OH/H-terminated Si(100)-(2×1) (one of each per dimer, all OH on the same side of the dimer row), reaction O-H* + BCl3 → O-BCl2* + HCl (first ligand exchange), computational cell spanning 1.18 nm^2 by RPBE//r2SCAN+rVV10 (remark: not checked against measurements) -> E_ads before reaction (negative = bound) 0.11 eV, net energy change from isolated reactants to isolated products -0.31 eV, reaction energy ΔE from non-interacting reactants to adsorbed products, desorption not included 0.04 eV, energy cost of releasing the product molecule from the surface into the gas phase -0.34 eV
the gas-phase dissociative ionization e⁻ + Ge(allyl)2 → Ge(allyl) + allyl⁺ + 2 e⁻ by B2GP-PLYP-D3(BJ)//ωB97X-D3(BJ) (remark: not checked against measurements) -> 0 K thermochemical threshold energy 10.04 eV
the gas-phase reaction PH2(OEt) → PH + EtOH by PBE0-D3(BJ) (remark: not checked against measurements; the products need a change of spin) -> enthalpy of activation at 298 K (one step) 259.7 kJ mol⁻¹, Δ‡S (one step, 298 K, 1 bar) 8 J/(mol K)
AlHMe2 adsorbed on bare RuAl(110), coverage 1.00 per nm², reacted: split into AlC2H6 (on Ru) and H (on Ru), 1 Al-H bond opened by r2SCAN+rVV10 (remark: this method missed its lab check; counts from the monomer, though the vapour can be largely dimers; other products may be lower) -> ΔE_ads, reactive, from the gas phase (exothermic < 0) -3.36 eV
the reaction CH2OH* → CHOH* + H* on Al-terminated Al3Ti(110) by harmonic transition-state theory on r2SCAN+rVV10//rev-vdW-DF2 (remark: the same calculation in rev-vdW-DF2 missed its lab check on barriers) -> base-10 logarithm of the forward reaction rate constant in s⁻¹ at 200 °C 3.0, base-10 logarithm of the forward reaction rate constant in s⁻¹ at 300 °C 4.7, base-10 logarithm of the forward reaction rate constant in s⁻¹ at 400 °C 5.9, log₁₀(k_−1/s⁻¹), reverse step, per site with θ = 1 for each reacting adsorbate, T = 300 °C 10.2
single gas-phase pair of neutral Ge and Ru atoms, lowest electronic state found, head-on collision, vs. center-of-mass energy by scalar-relativistic Hartree-Fock (remark: not checked against measurements) -> minimum internuclear distance at a collision energy of 1 eV 1.990 Å, minimum internuclear distance at a collision energy of 3 eV 1.830 Å, minimum internuclear distance at a collision energy of 10 eV 1.603 Å, minimum internuclear distance at a collision energy of 30 eV 1.373 Å, minimum internuclear distance at a collision energy of 100 eV 1.104 Å, minimum internuclear distance at a collision energy of 300 eV 0.856 Å
clean C54-TiSi2(001) surface, reaction Hf(OtBu)4 → C16H35HfO4* + H* (by C-H scission; Hf(OtBu)4 = tetrakis(tert-butoxo)hafnium), 1.57 nm² periodic slab model by RPBE//r2SCAN+rVV10 (remark: r2SCAN+rVV10 missed its lab check on barriers; the slab has a lower form) -> energy barrier with respect to the adsorbed state 1.03 eV, apparent activation energy relative to the separated reactants 1.72 eV
reaction SiICH2CHCH2* → CH2CHCH2* + SiI* on Si-terminated IrSi(011) (axes b < a < c) by rev-vdW-DF2 (remark: this method missed its lab check) -> forward activation barrier from the adsorbed reactant 0.97 eV